First-principles data

Calculations on calcium metavanadate (space group C2/m) with GW (G₀W₀@r²SCAN) yield a calculated smallest direct gap of 5.196 eV.